Simulation summary

r²SCAN run on Mg3ZnO4 (space group C2/m), -1.5% biaxial strain parallel to (100) finished: calculated smallest direct gap = 4.650 eV
HSE06 run on TaZnGaMg (space group I-4m2) finished: elastic constant C13 = 95.13 GPa, elastic constant C33 = 141.6 GPa, elastic constant C44 = 64.15 GPa, Poisson's ratio (Hill average) = 0.295, longitudinal speed of sound in a polycrystal = 4.547 km/s, transverse speed of sound in a polycrystal = 2.451 km/s